DFT results

Calculations on the (100) face of double perovskite strontium yttrium tantalate with DFT (r2SCAN) yield an E_surf of 1.3 J m-2.
With DFT (r2SCAN), we obtain for the (010) face of intermetallic YPt₃Cu₆Au₃ [Imm2] an E_surf of 1.4 J m-2.
With an optimally tuned hybrid (PBE-based, with a spin-orbit correction), we obtain for the magnesium cadmium beryllium telluride Mg₂CdBe₂Te₅ [P2₁] a theoretical lowest direct band gap minus fundamental band gap from the optimally tuned hybrid of 0.09 eV.
Calculations on BiCuRuS4 [P21] with HSE06+D3 yield a V/N of 18 Å^3/atom.
Calculations on the yttrium silicide Y₃Si₂ [Cmmm] with DFT (r2SCAN) (remark: the magnetic order is undecided) yield a net spin moment of 0.2 μB/atom.
With DFT (r2SCAN), we obtain for the strontium lanthanum platinum phosphide SrLaPt₆P₂ [P2/m] a formation energy of -1.1 eV atom⁻¹.
With r2SCAN+rVV10, we obtain for RbY₂₁Co₁₄Si₁₄Cl₁₄ [P3̄] a net spin moment of 0.0 μB/atom.
With r2SCAN+rVV10, we obtain for La4SnO4Cl2 [I4/mmm] a max. atomic moment of 0.35 μB, a saturation magnetization of 0.00 T and a lowest energy among non-FM spin configurations, referenced to FM of -21 meV per magnetic atom.